Formula	Symmetry	Theory	Mean on site force constant (Na) [N/m]	Mean on site force constant (Y) [N/m]	Mean on site force constant (Si) [N/m]	Mean on site force constant (S) [N/m]
hexagonal Y3NaSiS7	P6_3, No. 173	r2SCAN meta-GGA	88	108	305	132